[WC] Ag3Zn (space group Pm-3m): electronic density of states near the Fermi level (within about 0.2 eV) = 0.268 states/eV per atom, ⟨v_F⟩ = 11.70 10⁵ m/s
[LDA (VWN)] CoSn2 (space group I4/mcm), -2.25% uniaxial strain along [001]: electronic density of states near the Fermi level (within about 0.2 eV) = 0.483 states/eV per atom
[LDA] Lu3NZn (space group P4/mmm): electronic density of states near the Fermi level (within about 0.2 eV) = 0.931 states/eV per atom
[OFR2] AgLaNTi (space group Cmcm), constrained to the LaZrAgN lattice: electronic density of states near the Fermi level (within about 0.2 eV) = 0.813 states/eV per atom
[r²SCAN] CrO6Re (space group P4/mmm): electronic density of states near the Fermi level (within about 0.2 eV) = 0.294 states/eV per atom
[optB86b-vdW+U] Al6Eu2MgZn (space group C222): electronic density of states near the Fermi level (within about 0.2 eV) = 0.265 states/eV per atom, electron spin polarization in an energy window around E_F = -1.62 %, maximum site-projected spin moment = 6.727 Bohr magnetons
[AM05] Ag3CoSc4 (space group P4/mmm): electronic density of states near the Fermi level (within about 0.2 eV) = 0.897 states/eV per atom, maximum site-projected spin moment = 0.000 Bohr magnetons
[rev-vdW-DF2] Mn2Te6Ti (space group C2/m), applied [010]–[001] shear of +3%: electronic density of states near the Fermi level (within about 0.2 eV) = 0.570 states/eV per atom, electron spin polarization in an energy window around E_F = -46.41 %, maximum site-projected spin moment = 2.664 Bohr magnetons, elastic strain energy = 1.296 meV atom⁻¹, shearing stress (τ) = 0.535 GPa
[PBEsol] CGe3Pb6 (space group R3m): electronic density of states near the Fermi level (within about 0.2 eV) = 0.249 states/eV per atom
[PBEsol] La2Ir4GeSi3 (space group P-4m2), -2.4% biaxial strain in the (001) plane (remark: doubtful): electronic density of states near the Fermi level (within about 0.2 eV) = 0.590 states/eV per atom
[MVS] CoMg2Sn (space group P63/mmc), (0001)-plane biaxial strain: +1%, cell clamped out of plane: electronic density of states near the Fermi level (within about 0.2 eV) = 0.575 states/eV per atom
[PBEsol] Co2CuSn2 (space group Pmma): electronic density of states near the Fermi level (within about 0.2 eV) = 0.665 states/eV per atom, electron spin polarization in an energy window around E_F = -17.68 %, maximum site-projected spin moment = 0.360 Bohr magnetons
[r2SCAN+rVV10] CrTiV2 (space group Immm): electronic density of states near the Fermi level (within about 0.2 eV) = 1.226 states/eV per atom, ⟨v_F⟩ = 3.022 10⁵ m/s
[MS-B86bl] Ag2Au5Mg (space group I4/mmm): electronic density of states near the Fermi level (within about 0.2 eV) = 0.288 states/eV per atom
[HSE06] CaCu6Ge2 (space group P4/mmm): electronic density of states near the Fermi level (within about 0.2 eV) = 0.230 states/eV per atom
[r2SCAN-L] AlIn2P3 (space group I4/mmm), constrained to the In2AlAs3 lattice: electronic density of states near the Fermi level (within about 0.2 eV) = 0.523 states/eV per atom
[r²SCAN] Ge2Hf2SiTi3Zr (space group Amm2), constrained to the ZrNb2Ti3Ge2Si lattice: electronic density of states near the Fermi level (within about 0.2 eV) = 0.490 states/eV per atom
[BEEF-vdW] Ag2IrBr6 (space group R-3): electronic density of states near the Fermi level (within about 0.2 eV) = 1.174 states/eV per atom
[r²SCAN] PtS4Ta (space group P2/m): electronic density of states near the Fermi level (within about 0.2 eV) = 0.530 states/eV per atom
[r²SCAN] hexagonal palladium silicide, (10-10) biaxial strain, ε = -1%: electronic density of states near the Fermi level (within about 0.2 eV) = 0.197 states/eV per atom, elastic strain energy = 1.409 meV atom⁻¹, half-trace of the in-plane stress tensor (compression negative) = -1.739 GPa
[PBEsol] CrIr3 (space group Pm-3m): electronic density of states near the Fermi level (within about 0.2 eV) = 0.704 states/eV per atom, ⟨v_F⟩ = 5.863 10⁵ m/s, electron spin polarization in an energy window around E_F = 40.30 %, maximum site-projected spin moment = 1.600 Bohr magnetons
[r2SCAN+rVV10] Mo4NbW2 (space group C2/m): electronic density of states near the Fermi level (within about 0.2 eV) = 0.449 states/eV per atom
[LDA] AgAuGa4Pt2 (space group Pm): electronic density of states near the Fermi level (within about 0.2 eV) = 0.271 states/eV per atom
[r²SCAN] Rh3Ru4 (space group I4/mmm): electronic density of states near the Fermi level (within about 0.2 eV) = 1.049 states/eV per atom
[v2-sregTM] CrRuSb2 (space group Pmc21): electronic density of states near the Fermi level (within about 0.2 eV) = 0.416 states/eV per atom, electron spin polarization in an energy window around E_F = -33.82 %, maximum site-projected spin moment = 2.842 Bohr magnetons
[PBEsol+SOC] Ni7Al (space group Fm-3m): electronic density of states near the Fermi level (within about 0.2 eV) = 1.374 states/eV per atom, maximum site-projected spin moment = 0.416 Bohr magnetons, maximum absolute site-resolved orbital moment m_orb = 0.041 Bohr magnetons
[PBEsol+SOC] SeSi2Sn4Te (space group P-6m2): electronic density of states near the Fermi level (within about 0.2 eV) = 0.416 states/eV per atom
[BEEF-vdW] Ti2CuAl2 (space group R3m), -1% uniaxial strain along [0001]: electronic density of states near the Fermi level (within about 0.2 eV) = 0.786 states/eV per atom
[LDA] Ag7Cu (space group Pmmm): electronic density of states near the Fermi level (within about 0.2 eV) = 0.264 states/eV per atom
[LDA] Pd6NiBi (space group P4/mmm): electronic density of states near the Fermi level (within about 0.2 eV) = 1.439 states/eV per atom, electron spin polarization in an energy window around E_F = -34.17 %, Voigt–Reuss–Hill shear modulus = 43.20 GPa, VRH Young's modulus = 120.5 GPa, C11 = 231.8 GPa, C12 = 170.7 GPa
[BLYP] Ta9Cu (space group Cmmm), at 3 GPa: electronic density of states near the Fermi level (within about 0.2 eV) = 1.196 states/eV per atom
[PBEsol] β-dichromium nitride: electronic density of states near the Fermi level (within about 0.2 eV) = 1.013 states/eV per atom, Voigt–Reuss–Hill shear modulus = 157.2 GPa, VRH Young's modulus = 404.4 GPa, C11 = 521.3 GPa, C12 = 172.8 GPa, C13 = 251.6 GPa [measured: Young's modulus 313.8 GPa (hexagonal)]